- TeO2 (C2): DFT-r2SCAN centroid of the Te-projected phonon DOS 170 1/cm, centroid of the O-projected phonon DOS 416 1/cm
- Ag$_2$HfF$_6$ (P$\bar{6}$2m): DFT-r2SCAN largest phonon frequency in the Brillouin zone 511 1/cm, phonon band center 242 1/cm, first-moment Debye temperature 465 K, largest gap in the phonon spectrum 28 1/cm, zero-point vibrational energy (ZPVE) 45.1 meV per atom, constant-volume specific heat capacity at 298 K 0.384 J g⁻¹ K⁻¹
- CsAlF$_4$ (P$\bar{6}$2m): DFT-r2SCAN elastic modulus c$_{11}$ 57.9 GPa, elastic modulus c$_{12}$ 19.3 GPa, elastic modulus c$_{13}$ 20.3 GPa, elastic modulus c$_{33}$ 143 GPa, elastic modulus c$_{44}$ 21.8 GPa
- La2Be2GeO7 (P-421m), electrons: r2SCAN with spin–orbit coupling Seebeck coefficient α for a doping density of 1e+18/cm³ at 300 K -420 μV K⁻¹, Seebeck coefficient α for a doping density of 1e+19/cm³ at 300 K -228 μV K⁻¹, Seebeck coefficient α for a doping density of 1e+20/cm³ at 300 K -78 μV K⁻¹, Seebeck coefficient α for a doping density of 1e+21/cm³ at 300 K -5 μV K⁻¹